Crystal  Space group  Functional  Result
Sr2P2Se6  P2_1/c, no. 14  hybrid DFT (HSE06)  calculated direct gap E_g^dir 3.18 eV; calculated band gap including spin-orbit coupling 3.16 eV
GdSbI6  C2, no. 5  hybrid DFT (HSE06)  calculated direct gap E_g^dir 3.12 eV; calculated band gap including spin-orbit coupling 2.68 eV
Hf2ON2  P1, no. 1  hybrid DFT (HSE06)  calculated direct gap E_g^dir 3.21 eV; calculated band gap including spin-orbit coupling 3.21 eV; calculated spin-orbit-corrected direct band-gap energy 3.21 eV
PbY2At2  R-3m, no. 166  hybrid DFT (HSE06)  calculated direct gap E_g^dir 1.02 eV; calculated band gap including spin-orbit coupling 0.00 eV